Simulation summary

crystal; space group; method; result; experiment
VF3; P21/c; r2SCAN+U; "energy above hull 0.0 meV/atom; density 3.49 g/cm³"; VF3 (rhombohedral, R-3c): density 3360 kg/m³
Pb2BrF3; C2/m; r2SCAN; electron effective mass 0.69 electron masses; -